{"compound": "(111) Cu6InO8 surface", "space_group": "Fm-3m, No. 225", "system": "slab: large", "method": "DFT (r2SCAN)", "DFT-r2SCAN H2O adsorption energy [eV]": -0.61}